amorphous InGaZnO4 (cooled at 270 K/ps), O atom (bonded to 1 In, 2 Ga and 1 Zn; 2.87 Å from the defect) at an O vacancy holding two H (charge +2; as one H on metal and a hydroxyl; the missing O was bonded to 1 In, 1 Ga and 2 Zn; nearest metals Ga at 1.8 Å, In at 2.1 Å, Zn at 2.4 Å, Zn at 2.5 Å and In at 3.5 Å); r²SCAN (remark: such values missed their lab check; a learned potential made the glass); oxygen-17 quadrupolar coupling C_Q -1.73 MHz; EFG asymmetry parameter η 0.33